First-principles data

[PBEsol on r²SCAN+rVV10 geometries] unsupported monoclinic θ-Al2O3(010) film (C2/m, 7 cation layers), 11.8 x 2.9 x 5.6 Å reference cell for hkl, uncovered surfaces (remark: not checked against measurements): energy of the crystal that it was cut from relative to the bulk α (corundum, R-3c) phase = 94.7 meV per cation
[r²SCAN-D4//ωB97X-D3(BJ)] the gas-phase reaction Hf(MeCp)2(CH3)2 + HOSiH2OSiH2OH → Hf(OSiH2OSiH2OH)(MeCp)2(CH3) + CH4, second reactant: a molecular model of a pair of neighbouring silanols; surface modeled: silica (remark: not checked against measurements; a proton relay through the neighboring OH wasn't searched, and can be far lower): activation enthalpy at 298 K (from separated reactants, singlet path) = -9.2 kJ/mol
[DD-r²SCAN] Si2N2O (Cmc21), Fe on Si's site, in its lowest form at each charge (remark: the supercell may bias an open shell's anisotropy; not checked against measurements): lowest principal value of the elastic dipole (positive if it expands the crystal) (charge -2, Fermi level at the valence band top) = 9.1 eV, middle principal value of the elastic dipole (positive if it expands the crystal) (charge -2, Fermi level at the valence band top) = 15.4 eV, highest principal value of the elastic dipole (positive if it expands the crystal) (charge -2, Fermi level at the valence band top) = 20.9 eV
[transition-state theory on rev-vdW-DF2//r²SCAN+rVV10] (110) surface of tungsten carrying 3.5 F per nm² on the terrace, etch step *WO + *F → WOF(g) (the W is an adatom, and takes F from the terrace), cell area 1.13 nm² (remark: not checked against measurements; a higher saddle may lie on the way; the products lie above the transition state; the saddle may be that of another motion): log10 of the rate constant of crossing the barrier in s⁻¹ (25 °C) = 6.4, log10 of the rate constant of crossing the barrier in s⁻¹ (250 °C) = 9.2, log10 of the rate constant of crossing the barrier in s⁻¹ (600 °C) = 10.7